r²SCAN run on ScZrFeNi in P4mm, tetragonal finished: unscreened plasma energy of the conduction electrons = 4.78 eV, unscreened plasma energy (minimum over polarisation directions) = 4.43 eV, lowest plasmon frequency = 13.82 eV, −Re(ε)/Im(ε) at a wavelength of 633 nm = 0.01, solar absorptance at zero transmittance = 43 %, visible transmittance T_vis at a film thickness of 10 nm = 28 %
r²SCAN run on Zr4Pd7Ga6 in Im-3m finished: unscreened plasma energy of the conduction electrons = 2.45 eV, lowest plasmon frequency = 14.62 eV, solar absorptance at zero transmittance = 44 %, visible transmittance T_vis at a film thickness of 10 nm = 27 %, average imaginary part of the interband relative permittivity (800–2500 nm) = 46
r²SCAN run on LiCeGe2 in Pnma finished: unscreened plasma energy of the conduction electrons = 1.76 eV, unscreened plasma energy (minimum over polarisation directions) = 1.36 eV, lowest plasmon frequency = 14.46 eV, solar absorptance at zero transmittance = 54 %, visible transmittance T_vis at a film thickness of 10 nm = 25 %, hyperbolic spectral bandwidth Δ(ħω) = 0.00 eV
r²SCAN run on MgHfZr2N4 in P2/m, monoclinic finished: unscreened plasma energy of the conduction electrons = 5.78 eV, unscreened plasma energy (minimum over polarisation directions) = 5.18 eV, lowest plasmon frequency = 2.43 eV, transparency window width above the plasmon energy = 0.58 eV, −Re(ε)/Im(ε) at a wavelength of 633 nm = 0.90, solar absorptance at zero transmittance = 39 %